Calculations on Co2SbBr8 [C2/m] with r2SCAN+U+rVV10 shifted to the HSE06 gap yield a refractive index at 589 nm (at 15° from c) of 1.71, a refractive index at 589 nm (along b) of 1.88 and a refractive index at 589 nm (at 16° from a) of 2.36.
Calculations on gruzdevite (Hg3Cu6Sb4S12) with r2SCAN shifted to the HSE06 gap yield a refractive index at 589 nm (across c) of 3.82 and a refractive index at 589 nm (along c) of 4.05.
Calculations on AuLi2PS4 [I-4] with r2SCAN shifted to the HSE06 gap yield a refractive index at 589 nm (across c) of 2.42 and a refractive index at 589 nm (along c) of 2.55.
Calculations on NH4HCO2 [Pc] with r2SCAN+rVV10 shifted to the HSE06 gap yield a refractive index at 589 nm (at 20° from a) of 1.42, a refractive index at 589 nm (along b) of 1.56 and a refractive index at 589 nm (at 19° from c) of 1.59.
With r2SCAN+rVV10 shifted to the HSE06 gap, we obtain for TlH2I [Pmmn] a refractive index at 589 nm (along a) of 2.43, a refractive index at 589 nm (along b) of 2.39 and a refractive index at 589 nm (along c) of 2.20.
Calculations on SiSe2 [P2_1/c] with r2SCAN+rVV10 shifted to the HSE06 gap yield a refractive index at 589 nm (at 22° from a) of 2.36, a refractive index at 589 nm (along b) of 2.51 and a refractive index at 589 nm (at 32° from c) of 2.52.
Calculations on TiHf2Se6 [C2/m] with r2SCAN+rVV10 shifted to the HSE06 gap yield a refractive index at 589 nm (at 33° from c) of 3.37, a refractive index at 589 nm (at 49° from a) of 4.62 and a refractive index at 589 nm (along b) of 4.98.
With r2SCAN+rVV10 shifted to the HSE06 gap, we obtain for Tl3Na2I3Br2 [I4/mmm] a refractive index at 589 nm (across c) of 2.25 and a refractive index at 589 nm (along c) of 2.15.
With r2SCAN shifted to the HSE06 gap, we obtain for SrCeAs2O8 [I-4] a refractive index at 589 nm (across c) of 2.22 and a refractive index at 589 nm (along c) of 2.23.
With r2SCAN shifted to the HSE06 gap, we obtain for Ho2TbNa3S6 [C2/m] a refractive index at 589 nm (perpendicular to the ab plane) of 2.22, a refractive index at 589 nm (along b) of 2.36 and a refractive index at 589 nm (along a) of 2.36.
With r2SCAN shifted to the HSE06 gap, we obtain for K5GaO4 [Pmmn] a refractive index at 589 nm (along a) of 1.69, a refractive index at 589 nm (along b) of 1.70 and a refractive index at 589 nm (along c) of 1.67.
Calculations on SnHfTe3 [Pnma] with r2SCAN+rVV10 shifted to the HSE06 gap yield a refractive index at 589 nm (along a) of 4.68, a refractive index at 589 nm (along b) of 3.64 and a refractive index at 589 nm (along c) of 4.65.
With r2SCAN+rVV10 shifted to the HSE06 gap, we obtain for C6H8CdN10O4 [C2/c] a refractive index at 589 nm (at 6° from c) of 1.60, a refractive index at 589 nm (along b) of 1.69 and a refractive index at 589 nm (nearly perpendicular to the bc plane) of 1.80.
With r2SCAN shifted to the HSE06 gap, we obtain for TiCoTlS3 [P2_1/m] a refractive index at 589 nm (along b) of 3.50, a refractive index at 589 nm (at 14° from a) of 3.41 and a refractive index at 589 nm (at 39° from c) of 4.51.
Calculations on C6H8FeN8O2S2 [C2/c] with r2SCAN+rVV10 shifted to the HSE06 gap yield a refractive index at 589 nm (perpendicular to the ab plane) of 1.62, a refractive index at 589 nm (along b) of 1.80 and a refractive index at 589 nm (along a) of 1.96.
With r2SCAN+U shifted to the HSE06 gap, we obtain for FeMgBaF7 [P2_1/c] a refractive index at 589 nm (at 30° from a) of 1.53, a refractive index at 589 nm (along b) of 1.54 and a refractive index at 589 nm (at 33° from c) of 1.55.
With r2SCAN+U+rVV10 shifted to the HSE06 gap, we obtain for VTlAsI6 [P312] a refractive index at 589 nm (across c) of 2.87 and a refractive index at 589 nm (along c) of 2.80.
With r2SCAN shifted to the HSE06 gap, we obtain for CuPdP2O7 [C2] a refractive index at 589 nm (at 27° from a) of 1.66, a refractive index at 589 nm (at 49° from c) of 1.99 and a refractive index at 589 nm (along b) of 2.01.
Calculations on BiTlCl4 [C2/c] with r2SCAN+rVV10 shifted to the HSE06 gap yield a refractive index at 589 nm (at 12° from c) of 2.03, a refractive index at 589 nm (at 27° from a) of 2.09 and a refractive index at 589 nm (along b) of 2.15.
With r2SCAN+rVV10 shifted to the HSE06 gap, we obtain for GaCuI3Br [P1] a refractive index at 589 nm (at 35° from c) of 2.19, a refractive index at 589 nm (at 45° from b) of 2.24 and a refractive index at 589 nm (at 56° from c) of 2.28.
Calculations on OsNiTi2Sb2 [I-42d] with r2SCAN shifted to the HSE06 gap yield a refractive index at 589 nm (across c) of 5.47 and a refractive index at 589 nm (along c) of 5.59.
Calculations on PdTl2F5 [P4/mmm] with r2SCAN shifted to the HSE06 gap yield a refractive index at 589 nm (across c) of 1.79 and a refractive index at 589 nm (along c) of 2.83.
Calculations on PtK2TeSe [Imm2] with r2SCAN+rVV10 shifted to the HSE06 gap yield a refractive index at 589 nm (along a) of 3.26, a refractive index at 589 nm (along b) of 2.14 and a refractive index at 589 nm (along c) of 2.83.
With r2SCAN shifted to the HSE06 gap, we obtain for W3ZrTl2O12 [C2] a refractive index at 589 nm (along b) of 2.14, a refractive index at 589 nm (at 61° from a) of 2.18 and a refractive index at 589 nm (at 26° from c) of 2.24.